DFT results

| compound | space group | method | result |
|---|---|---|---|
| rhombohedral BaTiO3 | R3m | r2SCAN | average atomic basin volume of barium from Bader analysis 20.6 Å^3; average atomic basin volume of titanium from Bader analysis 7.1 Å^3; average atomic basin volume of oxygen from Bader analysis 12.5 Å^3 |
| Cs3ThF7 | Cm | r2SCAN | average atomic basin volume of cesium from Bader analysis 36.7 Å^3; average atomic basin volume of thorium from Bader analysis 18.0 Å^3; average atomic basin volume of fluorine from Bader analysis 17.7 Å^3 |
| Y5NiCu4 | P4/mmm | r2SCAN | average atomic basin volume of yttrium from Bader analysis 16.5 Å^3; average atomic basin volume of nickel from Bader analysis 23.8 Å^3; average atomic basin volume of copper from Bader analysis 24.5 Å^3 |
| CaMgAu2Ga2 | P-3m1 | r2SCAN | average atomic basin volume of calcium from Bader analysis 14.4 Å^3; average atomic basin volume of magnesium from Bader analysis 6.0 Å^3; average atomic basin volume of gold from Bader analysis 30.4 Å^3; average atomic basin volume of gallium from Bader analysis 19.5 Å^3 |
| Y6NiRh | Pmc2_1 | r2SCAN | average atomic basin volume of yttrium from Bader analysis 24.0 Å^3; average atomic basin volume of nickel from Bader analysis 33.9 Å^3; average atomic basin volume of rhodium from Bader analysis 38.0 Å^3 |
| Sc2Rh4GaGe | P4/mmm | r2SCAN | average atomic basin volume of scandium from Bader analysis 9.3 Å^3; average atomic basin volume of rhodium from Bader analysis 18.1 Å^3; average atomic basin volume of gallium from Bader analysis 12.9 Å^3; average atomic basin volume of germanium from Bader analysis 14.6 Å^3 |
| Ag6GeO4(SeO4) | I4_1/amd | r2SCAN | average atomic basin volume of silver from Bader analysis 18.3 Å^3; average atomic basin volume of germanium from Bader analysis 7.5 Å^3; average atomic basin volume of selenium from Bader analysis 8.1 Å^3; average atomic basin volume of oxygen from Bader analysis 13.0 Å^3 |
| LiAg3Np2S6 | C2/m | r2SCAN | average atomic basin volume of lithium from Bader analysis 4.0 Å^3; average atomic basin volume of silver from Bader analysis 18.9 Å^3; average atomic basin volume of neptunium from Bader analysis 19.0 Å^3; average atomic basin volume of sulfur from Bader analysis 25.4 Å^3 |
| Mn5TiO12 | C2/m | r2SCAN+U+rVV10 | average atomic basin volume of manganese from Bader analysis 6.8 Å^3; average atomic basin volume of titanium from Bader analysis 6.8 Å^3; average atomic basin volume of oxygen from Bader analysis 12.5 Å^3 |
| SrCaSi4 | I-4m2 | r2SCAN | average atomic basin volume of strontium from Bader analysis 18.2 Å^3; average atomic basin volume of calcium from Bader analysis 14.3 Å^3; average atomic basin volume of silicon from Bader analysis 24.3 Å^3 |
| Sr3Zn7Al2 | R-3m | r2SCAN | average atomic basin volume of strontium from Bader analysis 19.4 Å^3; average atomic basin volume of zinc from Bader analysis 22.1 Å^3; average atomic basin volume of aluminum from Bader analysis 16.8 Å^3 |
| LiBa4Sb3O12 | Im-3m | r2SCAN | average atomic basin volume of lithium from Bader analysis 3.4 Å^3; average atomic basin volume of barium from Bader analysis 21.8 Å^3; average atomic basin volume of antimony from Bader analysis 9.0 Å^3; average atomic basin volume of oxygen from Bader analysis 13.5 Å^3 |
| AgC2N3 | Pnma | r2SCAN+rVV10 | average atomic basin volume of silver from Bader analysis 19.4 Å^3; average atomic basin volume of carbon from Bader analysis 6.7 Å^3; average atomic basin volume of nitrogen from Bader analysis 16.5 Å^3 |
| La3Al2Ge2 | C2/m | r2SCAN | average atomic basin volume of lanthanum from Bader analysis 24.9 Å^3; average atomic basin volume of aluminum from Bader analysis 21.4 Å^3; average atomic basin volume of germanium from Bader analysis 34.5 Å^3 |
| Mn2Si | Pnma | r2SCAN | average atomic basin volume of manganese from Bader analysis 11.3 Å^3; average atomic basin volume of silicon from Bader analysis 14.6 Å^3 |
| Ba3Fe2TiO9 | P-3m1 | r2SCAN+U | average atomic basin volume of barium from Bader analysis 21.2 Å^3; average atomic basin volume of iron from Bader analysis 7.0 Å^3; average atomic basin volume of titanium from Bader analysis 6.8 Å^3; average atomic basin volume of oxygen from Bader analysis 12.4 Å^3 |
| SrNb(BO3)2 | P-1 | r2SCAN | average atomic basin volume of strontium from Bader analysis 17.0 Å^3; average atomic basin volume of niobium from Bader analysis 10.4 Å^3; average atomic basin volume of boron from Bader analysis 1.6 Å^3; average atomic basin volume of oxygen from Bader analysis 14.8 Å^3 |
| C12H12Na2O14Rb2 | P-1 | r2SCAN+rVV10 | average atomic basin volume of rubidium from Bader analysis 25.5 Å^3; average atomic basin volume of sodium from Bader analysis 8.4 Å^3; average atomic basin volume of hydrogen from Bader analysis 5.0 Å^3; average atomic basin volume of carbon from Bader analysis 6.0 Å^3; average atomic basin volume of oxygen from Bader analysis 17.0 Å^3 |
| Mg2ZrPt3 | P-3m1 | r2SCAN | average atomic basin volume of magnesium from Bader analysis 5.3 Å^3; average atomic basin volume of zirconium from Bader analysis 12.3 Å^3; average atomic basin volume of platinum from Bader analysis 26.0 Å^3 |
| La2MnPt3Sb4 | P-4m2 | r2SCAN | average atomic basin volume of lanthanum from Bader analysis 23.4 Å^3; average atomic basin volume of manganese from Bader analysis 14.9 Å^3; average atomic basin volume of platinum from Bader analysis 25.1 Å^3; average atomic basin volume of antimony from Bader analysis 23.7 Å^3 |
| K4Ca(CN2)3 | Im-3m | r2SCAN | average atomic basin volume of potassium from Bader analysis 18.3 Å^3; average atomic basin volume of calcium from Bader analysis 12.9 Å^3; average atomic basin volume of carbon from Bader analysis 8.0 Å^3; average atomic basin volume of nitrogen from Bader analysis 18.7 Å^3 |
| SrMn7N10 | Pc | r2SCAN | average atomic basin volume of strontium from Bader analysis 21.3 Å^3; average atomic basin volume of manganese from Bader analysis 9.2 Å^3; average atomic basin volume of nitrogen from Bader analysis 15.6 Å^3 |
| Ca2RuIr3Ge4 | P-4m2 | r2SCAN | average atomic basin volume of calcium from Bader analysis 13.1 Å^3; average atomic basin volume of ruthenium from Bader analysis 19.4 Å^3; average atomic basin volume of iridium from Bader analysis 24.1 Å^3; average atomic basin volume of germanium from Bader analysis 15.5 Å^3 |
| Sr6MgRu2O12 | C2/m | r2SCAN | average atomic basin volume of strontium from Bader analysis 16.5 Å^3; average atomic basin volume of magnesium from Bader analysis 4.3 Å^3; average atomic basin volume of ruthenium from Bader analysis 9.4 Å^3; average atomic basin volume of oxygen from Bader analysis 13.9 Å^3 |
| CsNaMoS4 | P2_1/m | r2SCAN+rVV10 | average atomic basin volume of cesium from Bader analysis 37.6 Å^3; average atomic basin volume of sodium from Bader analysis 9.9 Å^3; average atomic basin volume of molybdenum from Bader analysis 14.2 Å^3; average atomic basin volume of sulfur from Bader analysis 34.1 Å^3 |
| Cr2Pt9Au | P4/mmm | r2SCAN | average atomic basin volume of chromium from Bader analysis 9.4 Å^3; average atomic basin volume of platinum from Bader analysis 16.4 Å^3; average atomic basin volume of gold from Bader analysis 15.7 Å^3 |
| α-MnTe | P6_3/mmc | r2SCAN | average atomic basin volume of manganese from Bader analysis 13.7 Å^3; average atomic basin volume of tellurium from Bader analysis 35.3 Å^3 |
| Fr3LaSb2O6 | P-3m1 | r2SCAN | average atomic basin volume of francium from Bader analysis 39.1 Å^3; average atomic basin volume of lanthanum from Bader analysis 18.9 Å^3; average atomic basin volume of antimony from Bader analysis 28.8 Å^3; average atomic basin volume of oxygen from Bader analysis 16.8 Å^3 |
| Mg4PtBi | C2/c | r2SCAN | average atomic basin volume of magnesium from Bader analysis 9.2 Å^3; average atomic basin volume of platinum from Bader analysis 43.4 Å^3; average atomic basin volume of bismuth from Bader analysis 58.4 Å^3 |
| Tb2Al | Pnma | r2SCAN | average atomic basin volume of terbium from Bader analysis 22.4 Å^3; average atomic basin volume of aluminum from Bader analysis 34.8 Å^3 |
| La2PdZn4Ge3 | P-4m2 | r2SCAN | average atomic basin volume of lanthanum from Bader analysis 22.5 Å^3; average atomic basin volume of palladium from Bader analysis 21.2 Å^3; average atomic basin volume of zinc from Bader analysis 15.2 Å^3; average atomic basin volume of germanium from Bader analysis 22.3 Å^3 |
| LaOs2Si2 | I4/mmm | r2SCAN | average atomic basin volume of lanthanum from Bader analysis 20.0 Å^3; average atomic basin volume of osmium from Bader analysis 21.8 Å^3; average atomic basin volume of silicon from Bader analysis 13.1 Å^3 |